{"formula": "the reaction CH3CH(CH3)OH* → CH3CH(CH3)O* + H* on Mo(110) precovered with 4.5 N(CH3)2 per nm²", "case": "1.12 nm² cell", "xc": "harmonic transition-state theory on RPBE//rev-vdW-DF2", "remark": "the layer rearranges into a higher form than its reference, and a lower one may exist; any barrier to entering the layer is left out; may be too fast, as any rise to the separated fragments isn't counted", "log10 of the reactive sticking coefficient at 300 °C, neglecting site blocking by the layer": -20.0}